tetragonal PdZrSr$_2$O$_6$ in P4/mmm, tetragonal, P4/mmm order with 67% unlike pairs; DFT (r2SCAN); DOS within ~0.4 eV of E$_F$: 0.363 states/eV per atom; relative energy vs. Fm-3m ordering: 45.07 meV/atom
orthorhombic ordered NiAl$_{0.5}$In$_{0.5}$ in Pmma, orthorhombic; r2SCAN+SOC; DOS within ~0.4 eV of E$_F$: 0.439 states/eV per atom